Simulation summary

PET-OMAD-S (machine-learned potential) run on NiAuTe4 [P2/m], neutral Te vacancy (4-fold site), 24-atom cell, from the pure elements finished: formation energy = 0.98 eV
MS1 run on Hf6PtBi intermetallic [Pm-3], neutral Bi antisite on the Hf site (BiHf), 32-site supercell, all Δμ = 0 relative to the elemental phases (remark: doubtful: it includes the strain energy of another functional's geometry) finished: formation energy = 0.79 eV
DFT (r2SCAN) run on MgCu5 intermetallic [R32], neutral N in an interstitial position (N_i), 24-atom simulation cell, Mg-rich chemical potentials finished: formation energy = 1.08 eV
MACE-MPA-0 (machine-learned potential) run on Rh4NiZnIn2 intermetallic [P4/mmm], neutral Rh vacancy (VRh), 32-site supercell, all Δμ = 0 relative to the elemental phases finished: formation energy = 0.72 eV
DFT (PBEsol) run on iron nickel sulfide (FeNi3S4) [P-43m], neutral Fe vacancy (VFe), 32-site supercell, all Δμ = 0 relative to the elemental phases finished: formation energy = 2.14 eV
DFT (r2SCAN) run on Co2PtNiAl4 [R-3m], neutral Al-on-Pt antisite, 32-atom cell, from the pure elements finished: formation energy = 2.87 eV
r²SCAN+rVV10 run on copper manganese selenide (Cu4MnSe4) [I-42m], neutral native Cu interstitial (Cu_i), 36-site supercell, all Δμ = 0 relative to the elemental phases (remark: doubtful: it includes the strain energy of another functional's geometry) finished: formation energy = 0.19 eV
DFT (r2SCAN) run on Nb5WC2N4 [Imm2], neutral Nb vacancy (site 3 of 3), 24-atom cell, from the pure elements finished: formation energy = 5.24 eV